Q: What does r²SCAN+U give for the (110) face of tetragonal magnesium vanadium oxide Mg$_{2}$VO$_{4}$ in I4$_{1}$/amd (terminated by half a layer of Mg$_{2}$O$_{4}$ over V)?
A: The calculated gap at face is 0.58 eV.

Q: What does r2SCAN give for the (101) face of reidite-type HfSiO$_{4}$ (terminated by O over Si, O, O and HfO)?
A: The calculated gap at face is 4.66 eV.

Q: What does r2SCAN give for the (011) face of orthorhombic Nb$_{2}$Te$_{3}$O$_{11}$ in P2$_{1}$2$_{1}$2 (terminated by O (out of TeO$_{2}$) over O, O, Te, O, TeO (out of TeO$_{2}$) and O)?
A: The calculated gap at face is 2.68 eV.

Q: What does r2SCAN give for the (100) face of beta-WSnO$_{4}$ (terminated by O over O)?
A: The calculated gap at face is 3.51 eV.